Calculated properties

## dissociation of adsorbed cyclo[C(CH<sub>2</sub>CH<sub>3</sub>)(SiI)CHCHCHCH] into adsorbed EtCp and SiI on the Ni-terminated δ-Ni<sub>2</sub>Si(100) surface (lattice parameters b < a < c)
rev-vdW-DF2 results
remark: not checked against measurements; a bond is so stretched that an adsorbate may be little more than its pieces
reaction energy for separately adsorbed reactants and products: -0.40 eV

## the reaction HCOOH* → COOH* + H* on Mo(110)
r²SCAN+rVV10//rev-vdW-DF2 results
remark: not checked against measurements
reaction energy for separately adsorbed reactants and products: -0.53 eV